Simulation summary

DFT-PBE gives Tb2WB6 (space group P6/mmm) a formation energy from the elements of -0.49 eV/atom.
DFT-PBE predicts that NaB12 (space group Fm-3m) has a formation energy from the elements of 0.10 eV/atom.